Simulation summary

formula & space group & functional & average plasma frequency [eV] \\
\hline
SrNi$_{2}$Ge & Pmmn, #59 & r2SCAN, from the Fermi surface & 3.75 \\
Pt$_{2}$Au$_{4}$Zn & I4/mmm, #139 & r2SCAN, from the Fermi surface & 7.62 \\
LiSb$_{2}$S$_{4}$ & Fd$\bar{3}$m, #227 & r2SCAN+rVV10, from the Fermi surface & 2.34 \\
Ba$_{2}$BiCdO$_{6}$ & Fm$\bar{3}$m, #225 & r2SCAN, from the Fermi surface & 2.71 \\